Calculated properties

Q: What does PBEsol give for a neutral Sn self-interstitial (Sn_i) in MgZnSn3O8 (Cm) (26-atom supercell, referenced to the pure elements)?
A: The E_form is 3.2 eV.

Q: What does WC give for a neutral Sr-on-Pb antisite (SrPb) in Sr3PbTe4 (P4/mmm) (32-atom supercell, referenced to the pure elements) (remark: doubtful: it includes the strain energy of another functional's geometry)?
A: The E_form is -2.9 eV.

Q: What does BEEF-vdW give for a neutral H interstitial in RbCd4P2As (R-3m) (32-atom cell, from the pure elements) (remark: doubtful: it includes the strain energy of another functional's geometry)?
A: The E_form is 0.8 eV.

Q: What does MACE-MPA-0 (machine-learned potential) give for a neutral Ga vacancy (VGa) (next to 3 As and 1 P) in InGa3P2As2 (P3m1) (32-atom supercell, referenced to the pure elements)?
A: The E_form is 2.8 eV.

Task: estimate the r2SCAN result for a neutral Ti vacancy (VTi) in SrCaTi2O6 (I-42m) (40-atom supercell, referenced to the pure elements).
Answer: E_form 16.5 eV

Q: What does r2SCAN give for a neutral Y-on-Ru antisite (YRu) in YRuPdSi2 (I-4m2) (25-atom supercell, referenced to the pure elements)?
A: The E_form is 1.7 eV.

Q: What does r2SCAN give for a neutral Hf vacancy (VHf) (7-fold site) in Hf5ZnSb3 (P6_3/mcm) (36-atom supercell, referenced to the pure elements)?
A: The E_form is 1.5 eV.

Task: estimate the HSE06 result for a neutral H interstitial defect (H_i) in Ba6GaSb2 (P31m) (27-atom supercell, referenced to the pure elements) (remark: doubtful: it includes the strain energy of another functional's geometry).
Answer: E_form -1.0 eV

Q: What does r2SCAN give for a neutral Ir vacancy (VIr) (site 2 of 3) in La2Ir4GaSi3 (P-4m2) (30-atom supercell, referenced to the pure elements)?
A: The E_form is 2.5 eV.

Q: What does r2SCAN give for a neutral Hf-on-Si antisite (HfSi) (next to 3 Hf, 1 Nb, 9 Si and 1 Ti) in Hf2TiNbSi8 (C222) (36-atom supercell, referenced to the pure elements)?
A: The E_form is 1.4 eV.

Q: What does PBEsol give for a neutral Sr vacancy (VSr) (site 1 of 2) in Sr3TaGa2O9 (P-3m1) (30-atom supercell, referenced to the pure elements)?
A: The E_form is 9.2 eV.

Q: What does HSE06 give for a neutral W-on-Se antisite (WSe) (site 4 of 7) in W3MoSSe7 (Pm) (24-atom supercell, referenced to the pure elements) (remark: doubtful: it includes the strain energy of another functional's geometry)?
A: The E_form is 6.3 eV.

Q: What does vdW-DF-cx give for a neutral Mg vacancy (VMg) (site 2 of 3) in Mg5Pd (P4/mmm) (Pd-rich limit, 24-atom supercell) (remark: doubtful: it includes the strain energy of another functional's geometry)?
A: The E_form is 1.4 eV.

Task: estimate the HSE06 result for a neutral Al-on-As antisite (next to 1 Al and 3 Ga) in Ga2Al2N3As (P1) (32-atom cell, from the pure elements) (remark: doubtful: it includes the strain energy of another functional's geometry).
Answer: E_form 2.9 eV

Task: estimate the r2SCAN+D3(BJ) result for a neutral Zr vacancy (VZr) (next to 2 S and 4 Se) in ZrSSe (P2/m) (24-atom supercell, referenced to the pure elements).
Answer: E_form 7.7 eV

Q: What does HSE06 give for a neutral Ga-on-Hf antisite in HfZnGa6 (P4/mmm) (32-atom cell, from the pure elements) (remark: doubtful: it includes the strain energy of another functional's geometry)?
A: The E_form is 2.3 eV.